Calculated properties

TaPd2 [Immm], Sn substituting for Ta, 1 in 9; BEEF-vdW; N(E) within ~0.4 eV of E_F 0.627 states/eV per atom